DFT results

revTPSS gives Ta2ZrN3 (space group Ima2) (on the lattice of Ta2NbN3) a near-Fermi-level density of states (DOS, window half-width ≈ 0.4 eV) of 0.245 states/eV per atom.

r2SCAN predicts that orthorhombic CaCoAgGe2 (space group No. 22) has a near-Fermi-level density of states (DOS, window half-width ≈ 0.4 eV) of 0.432 states/eV per atom, a spin polarisation near the Fermi level of -16.85 % and a largest single-site spin moment (m_max) of 1.730 μ_B.

HSE06 predicts that beta-divanadium nitride has a near-Fermi-level density of states (DOS, window half-width ≈ 0.4 eV) of 0.372 states/eV per atom and a maximum zone-centre vibrational frequency of the computational cell of 698.1 cm^-1.

MS0 gives triclinic HfTaRh2 (space group No. 2) a near-Fermi-level density of states (DOS, window half-width ≈ 0.4 eV) of 0.598 states/eV per atom.

PBEsol gives orthorhombic V6Mo3TiCr2 (space group No. 71) a near-Fermi-level density of states (DOS, window half-width ≈ 0.4 eV) of 1.146 states/eV per atom, a shear modulus (VRH average) of 50.37 GPa, a VRH Young's modulus of 140.4 GPa, a maximum zone-centre vibrational frequency of the computational cell of 311.0 cm^-1, an excess enthalpy over a mechanical mixture of Fm-3m V2MoCr and Fm-3m V2MoTi of 6.063 meV/atom and a VRH Poisson's ratio of 0.393.

r2SCAN+D4 predicts that tetragonal ordered Ba0.5Sr0.5In0.25Ga0.75Al (space group No. 107) has a near-Fermi-level density of states (DOS, window half-width ≈ 0.4 eV) of 0.289 states/eV per atom.

AM05 gives monoclinic Pd2PtSn4 (space group No. 12) a near-Fermi-level density of states (DOS, window half-width ≈ 0.4 eV) of 0.362 states/eV per atom.

PBEsol+SOC gives FePtNi10 (space group C2/m) (-2.4% uniaxial strain along [010]) a near-Fermi-level density of states (DOS, window half-width ≈ 0.4 eV) of 1.313 states/eV per atom, a largest single-site spin moment (m_max) of 2.910 μ_B and a maximum absolute m_orb over all atomic sites of 0.094 μ_B.

PBEsol gives TiPtGe (space group P-6m2) a near-Fermi-level density of states (DOS, window half-width ≈ 0.4 eV) of 0.552 states/eV per atom.

BEEF-vdW predicts that Nb3Mo2Rh (space group P4/mmm) has a near-Fermi-level density of states (DOS, window half-width ≈ 0.4 eV) of 0.752 states/eV per atom.

HISS predicts that WPt2Co (space group Cmmm) has a near-Fermi-level density of states (DOS, window half-width ≈ 0.4 eV) of 0.279 states/eV per atom, a spin polarisation near the Fermi level of 1.24 % and a largest single-site spin moment (m_max) of 2.504 μ_B.

r2SCAN predicts that orthorhombic FeCo3B2 (space group No. 42) has a near-Fermi-level density of states (DOS, window half-width ≈ 0.4 eV) of 0.558 states/eV per atom, a spin polarisation near the Fermi level of -56.40 %, a maximum zone-centre vibrational frequency of the computational cell of 572.8 cm^-1 and a largest single-site spin moment (m_max) of 2.718 μ_B.